Computed values

α-cristobalite SiO2(101) with 4.9 single silanols per nm², band of the bend of CH bonded to two C and Hf (mixed with the C-C stretch of CH bonded to two C and Hf; the 3rd highest in wavenumber of 6 such; 4 modes per cell) at the reacting site after the step O-H* + HfCp2Me2 → O-Hf(C5H5)2Me* + CH4, 1.6 nm² cell by rev-vdW-DF2 (remark: such values missed their lab check in r2SCAN+rVV10; the product may have lower forms) -> intensity-weighted mean harmonic frequency 1054 cm^-1